[HSE06] monoclinic HfO2, Nb_Hf–C_O, charge +2, spin 1/2, on the O site with 3 Hf at a mean 2.08 Å, about C1 symmetry, nucleus: O with 3 Hf at 2.05 to 2.11 Å, 2.8 Å from the atom with the most spin: principal component of A(¹⁷O) with the smallest absolute value = -4.59 MHz, principal component of A(¹⁷O) with the second-largest magnitude = -4.63 MHz, ¹⁷O HFC principal value Aii (greatest in magnitude) = -13.4 MHz, core-polarization contribution to the ¹⁷O isotropic hyperfine coupling constant = 2.19 MHz